Simulation summary

Q: What does HSE06 give for a chalcopyrite AgGaS₂(110) slab (top layer S, then AgGa, from the bulk band edges)?
A: The electron affinity is 4.3 eV.

Task: estimate the r2SCAN result for a ScZr₂Ni₄Si₄(001) slab (space group Immm) (top layer ScSi₂, then Zr).
Answer: work function 4.2 eV

Q: What does HSE06 give for the F–vacancy complex (F_O–V_Ti) in rutile (TiO₂) (remark: sensitive to the host's soft mode; the host may rearrange around F_O–v_Ti(0); F_O–v_Ti can rearrange into a lower defect; the host may rearrange around v_Ti(0))?
A: The binding energy (positive if they attract) (between neutral defects) is 2.08 eV.

Task: estimate the HSE06 result for the C–H complex (C_Si–Hᵢ) in zinc-blende SiGe (space group F-43m) (ordered alloy phase) (remark: C_Si–H_i can rearrange into a lower defect; C_Si(0) can rearrange into a lower defect).
Answer: binding energy (positive if they attract) (Fermi level at mid-gap) 1.12 eV and binding energy (positive if they attract) (between neutral defects) 1.48 eV

Q: What does r2SCAN give for a neutral B vacancy in NdRh2B2C (space group I4/mmm) (B-rich)?
A: The defect formation energy is 1.0 eV.

Task: estimate the r2SCAN result for a neutral Se monovacancy (V_Se) in Sc₂Se₂S (space group C2/m) (Se-rich growth conditions).
Answer: defect formation energy 3.6 eV

Q: What does HSE06 give for N on O's site next to Zr on La's site in hexagonal La2O3 (space group P-3m1)?
A: The binding energy (positive if they attract) (Fermi level at mid-gap) is 0.53 eV and the binding energy (positive if they attract) (Fermi level at the conduction band's bottom) is 0.27 eV.

Q: What does r2SCAN give for a C16 Zr₂Rh(110) slab (top layer a half layer of Zr, then Zr)?
A: The work function is 3.4 eV.